compound  symmetry  method  remark  result
bilayer with SnS on top of WSe₂  -  HSE06 with r2SCAN's spin-orbit shift  -  calculated energy gap of WSe₂ 1.72 eV; calculated energy gap of SnS 2.13 eV
pyrochlore Lu₂Sn₂O₇(110)/rhombohedral GeTe(112̄0) stack, coincidence cell 2  -  r2SCAN+rVV10 with HSE06 band edges  -  VBO (Lu₂Sn₂O₇ relative to GeTe) -3.12 eV; CBO (Lu₂Sn₂O₇ relative to GeTe) 0.622 eV
Fm-3m CeO2(111) on P63/mmc MoSe2(0001)  -  r2SCAN+rVV10 with HSE06 band edges  -  VBO (CeO₂ relative to MoSe₂) -1.83 eV; CBO (CeO₂ relative to MoSe₂) 0.246 eV
face-centered cubic Rh(110) contact on tetragonal BAsO₄(100)  -  r2SCAN+rVV10 with HSE06 band edges  this method failed a lab check: a barrier's change between two metals on one substrate  n-type barrier height 2.45 eV; p-type barrier height 4.29 eV
hexagonal La(0001) grown on hexagonal Ru(101̄1), coincidence cell 3  -  r2SCAN+rVV10  -  work of separation per unit area 4.00 J/m2; minimum atom–atom distance between film and substrate 2.43 Å; contact potential across the interface -1.66 eV
rhombohedral trifluoride-structured AlF₃(112̄0) with a Pt(111) overlayer  -  r2SCAN+rVV10  this method failed a lab check: a work of adhesion's change between two substrates  interface separation energy 0.280 J/m2; adhesion work (no more than twice the surface energy of the metal) 0.283 J/m2; wetting angle 150 deg
Al₀.₅Ga₀.₅N/In₀.₂₅Al₀.₆₂₅Ga₀.₁₂₅N (substrate: GaN(101̄0))  -  HSE06+SOC  this method failed a lab check: barrier for holes  VBO (Al₀.₅Ga₀.₅N relative to In₀.₂₅Al₀.₆₂₅Ga₀.₁₂₅N) -0.104 eV
In₀.₁₂₅Al₀.₅₆₂₅Ga₀.₃₁₂₅N/In₀.₁₈₇₅Ga₀.₈₁₂₅N (substrate: GaN(101̄0))  -  HSE06+SOC  -  CBO (In₀.₁₈₇₅Ga₀.₈₁₂₅N relative to In₀.₁₂₅Al₀.₅₆₂₅Ga₀.₃₁₂₅N) -0.658 eV; calculated energy gap of In₀.₁₂₅Al₀.₅₆₂₅Ga₀.₃₁₂₅N 3.71 eV
Ta₀.₇B₀.₃O₂.₂/GaN interface  -  r2SCAN with hybrid band edges  a learned potential made the glass  VBO (GaN relative to Ta₀.₇B₀.₃O₂.₂) 1.46 eV
GaAs/Al₀.₈₇₅Ga₀.₁₂₅As (substrate: GaAs(001))  -  HSE06+SOC  -  CBO (Al₀.₈₇₅Ga₀.₁₂₅As relative to GaAs) 0.152 eV; VBO (GaAs relative to Al₀.₈₇₅Ga₀.₁₂₅As) 0.508 eV; calculated energy gap of GaAs 1.30 eV; calculated energy gap of Al₀.₈₇₅Ga₀.₁₂₅As 1.96 eV
Be₂Ge₂AsP₃  C2, #5  HSE06  -  minimum vertical separation between the two lowest conduction bands near the CBM (HSE06, up to 5 eV) 0.02 eV
P63mc CdSe(10-10) on F-43m ScPdSb(100)  -  r2SCAN+rVV10 with HSE06 band edges  -  VBO (CdSe relative to ScPdSb) -1.65 eV; CBO (CdSe relative to ScPdSb) -0.590 eV
PrRh₂Ge₂  I4/mmm, #139  r2SCAN  -  energy released on reaction with solid magnesium 0.16 eV per Mg atom; mass of Mg taken up in step 1 relative to initial sample mass 24.7 %
hexagonal WSe₂(0001)/orthorhombic ScAlN₂(010) [wurtzite (10-10)] stack, coincidence cell 2  -  r2SCAN+rVV10 with HSE06 band edges  -  VBO (WSe₂ relative to ScAlN₂) -0.0892 eV; CBO (WSe₂ relative to ScAlN₂) -2.88 eV
orthorhombic InOF(101)/half-Heusler ZrCoBi(110) stack  -  r2SCAN+rVV10 with HSE06 band edges  -  VBO (InOF relative to ZrCoBi) -2.83 eV; CBO (InOF relative to ZrCoBi) -0.981 eV
P63mc CuI(10-10) on F-43m InP(111)B  -  r2SCAN+rVV10 with HSE06 band edges  -  VBO (CuI relative to InP) -0.0402 eV; CBO (CuI relative to InP) 1.17 eV
Ba₀.₅Pb₀.₅HfO₃/BaSnO₃ (substrate: BaSnO₃(001))  -  a dielectric-dependent hybrid+SOC  -  VBO (Ba₀.₅Pb₀.₅HfO₃ relative to BaSnO₃) 0.892 eV; calculated energy gap of Ba₀.₅Pb₀.₅HfO₃ 4.46 eV; calculated energy gap of BaSnO₃ 3.03 eV
cubic BaS(100)/cubic SrF₂(110) stack  -  r2SCAN+rVV10 with HSE06 band edges  -  VBO (BaS relative to SrF₂) 4.46 eV; CBO (BaS relative to SrF₂) -1.54 eV
β-Al₀.₂₅Ga₁.₇₅O₃/β-AlIn₀.₅Ga₀.₅O₃ (substrate: β-Ga₂O₃(2̄01))  -  a dielectric-dependent hybrid+SOC  -  CBO (β-AlIn₀.₅Ga₀.₅O₃ relative to β-Al₀.₂₅Ga₁.₇₅O₃) 0.132 eV; calculated energy gap of β-Al₀.₂₅Ga₁.₇₅O₃ 5.25 eV; calculated energy gap of β-AlIn₀.₅Ga₀.₅O₃ 5.13 eV
GaAl₂N₃  Cm, #8  an estimate of the branch point (r2SCAN+rVV10)  -  charge neutrality level (CNL) measured from the top of the valence band 2.47 eV
cubic ScS(100) grown on orthorhombic AgCu₂PS₄(010)  -  r2SCAN+rVV10  -  minimum atom–atom distance between film and substrate 2.31 Å; interfacial dipole energy -1.69 eV
Na0.5Ag0.5TaO3/Ba0.5Sr0.5TiO3 on Sr0.5Pb0.5TiO3(001)  -  a dielectric-dependent hybrid+SOC  -  VBO (Na₀.₅Ag₀.₅TaO₃ relative to Ba₀.₅Sr₀.₅TiO₃) 0.135 eV; calculated energy gap of Na₀.₅Ag₀.₅TaO₃ 3.52 eV; calculated energy gap of Ba₀.₅Sr₀.₅TiO₃ 3.29 eV
hexagonal GaN(101̄0) grown on calcium ferrite-type SrIn₂O₄(101)  -  r2SCAN+rVV10  -  work of separation per unit area 1.59 J/m2; minimum atom–atom distance between film and substrate 1.90 Å; interfacial dipole energy 0.930 eV
ilmenite-structured MgTiO₃(101̄4) with a Ni(111) overlayer  -  r2SCAN+rVV10  this method failed a lab check: a work of adhesion's change between two substrates  interface separation energy 1.24 J/m2; adhesion work (no more than twice the surface energy of the metal) 1.24 J/m2; wetting angle 120 deg
trigonal Sc₂C(0001) contact on hexagonal SrCuAs(0001)  -  r2SCAN+rVV10 with HSE06 band edges  this method failed a lab check: a barrier's change between two metals on one substrate  n-type barrier height 0.774 eV; p-type barrier height -0.250 eV
I4/mmm In(001) on P42/mnm IrO2(110)  -  r2SCAN+rVV10  -  work of separation per unit area 2.36 J/m2; minimum atom–atom distance between film and substrate 2.19 Å; contact potential across the interface -2.16 eV
SiO₂(001) [P4₁2₁2] grown on monoclinic TaON(100)  -  r2SCAN+rVV10  -  work of separation per unit area 2.93 J/m2; minimum atom–atom distance between film and substrate 1.65 Å; interfacial dipole energy 1.10 eV
hexagonal WN(101̄0) grown on hexagonal NiSb(101̄1)  -  r2SCAN+rVV10  -  work of separation per unit area 1.71 J/m2; minimum atom–atom distance between film and substrate 1.97 Å; contact potential across the interface 0.587 eV
Pm-3m TmTl(110) on F-43m BN(110)  -  r2SCAN+rVV10  this method failed a lab check: work of separation  work of separation per unit area 1.78 J/m2
Hg₀.₅Zn₀.₅Se/Zn₀.₅Cd₀.₅Se (substrate: InP(001))  -  HSE06+SOC  -  CBO (Zn₀.₅Cd₀.₅Se relative to Hg₀.₅Zn₀.₅Se) 0.619 eV; VBO (Hg₀.₅Zn₀.₅Se relative to Zn₀.₅Cd₀.₅Se) 0.287 eV; calculated energy gap of Hg₀.₅Zn₀.₅Se 0.845 eV; calculated energy gap of Zn₀.₅Cd₀.₅Se 1.75 eV
Pnnm PtGe2(110) on Fddd Ag2SO4(011)  -  r2SCAN+rVV10  this method failed a lab check: work of separation  work of separation per unit area 1.05 J/m2
bilayer with GaGeTe on top of BiOBr  -  r2SCAN+rVV10 with HSE06 band edges  -  CBO (GaGeTe relative to BiOBr) 1.09 eV